Calculated properties

Task: estimate the rev-vdW-DF2//r2SCAN+rVV10 result for a neutral Bi atom on Si's site in H-covered Si(001)-2×1, strained by −3.0% in its plane (2.22 nm² cell) (remark: r2SCAN+rVV10 missed its lab check; a state is metallic, and so sensitive to the k-mesh; the dopant has lost some of that site's bonds).
Answer: segregation energy from the ninth atomic layer to the top atomic layer (negative if favourable) -0.30 eV

Q: What does rev-vdW-DF2//r2SCAN+rVV10 give for a neutral Te atom on Si's site in H-covered Si(001)-2×1, strained by +3.0% in its plane (2.51 nm² cell) (remark: r2SCAN+rVV10 missed its lab check)?
A: The segregation energy from the ninth atomic layer to the top atomic layer (negative if favourable) is 0.66 eV, the segregation energy from the ninth atomic layer to the second atomic layer (negative if favourable) is -0.35 eV, the segregation energy from the ninth atomic layer to the third atomic layer (between the dimer rows) (negative if favourable) is -0.10 eV, the segregation energy from the ninth atomic layer to the third atomic layer (under a dimer row) (negative if favourable) is 0.02 eV, the segregation energy from the ninth atomic layer to the fourth atomic layer (between the dimer rows) (negative if favourable) is -0.05 eV and the segregation energy from the ninth atomic layer to the fourth atomic layer (under a dimer row) (negative if favourable) is 0.14 eV.

Task: estimate the r2SCAN+rVV10 result for a neutral Se atom on Ge's site in clean Ge(001)-(2×1) surface (slab model with a 1.28 nm² lateral cell) (remark: this method missed its lab check; may include the trapping of the dopant's carrier).
Answer: segregation energy from the ninth atomic layer to the top atomic layer (negative if favourable) -2.94 eV, segregation energy from the ninth atomic layer to the second atomic layer (negative if favourable) -1.41 eV, segregation energy from the ninth atomic layer to the third atomic layer (between the dimer rows) (negative if favourable) -0.44 eV, segregation energy from the ninth atomic layer to the third atomic layer (under a dimer row) (negative if favourable) -1.04 eV, segregation energy from the ninth atomic layer to the fourth atomic layer (between the dimer rows) (negative if favourable) -0.39 eV and segregation energy from the ninth atomic layer to the sixth atomic layer (negative if favourable) -0.20 eV

Task: estimate the r2SCAN+rVV10 result for a neutral Al atom on Ge's site in Ge(001)-(2×1):H (slab model with a 1.28 nm² lateral cell) (remark: this method missed its lab check).
Answer: segregation energy from the ninth atomic layer to the top atomic layer (negative if favourable) 0.08 eV, segregation energy from the ninth atomic layer to the second atomic layer (negative if favourable) 0.09 eV, segregation energy from the ninth atomic layer to the third atomic layer (between the dimer rows) (negative if favourable) -0.20 eV, segregation energy from the ninth atomic layer to the third atomic layer (under a dimer row) (negative if favourable) 0.32 eV, segregation energy from the ninth atomic layer to the fourth atomic layer (between the dimer rows) (negative if favourable) -0.05 eV and segregation energy from the ninth atomic layer to the fourth atomic layer (under a dimer row) (negative if favourable) 0.20 eV